According to r²SCAN, GaVO4 [P2/c, no. 13] has a heat of formation of -2.3 eV atom⁻¹.